crystal & symmetry & method & remark & E$_{mix}$ (ref. Ba$_{2}$Ag$_{2}$S$_{2}$Se and Sr$_{2}$Ag$_{2}$S$_{2}$Se, both C2/m) [meV/atom] \\
\hline
monoclinic BaSrAg$_{2}$S$_{2}$Se & Cm, #8 & LDA (VWN) & doubtful: it includes the strain energy of another functional's geometry & 4.912 \\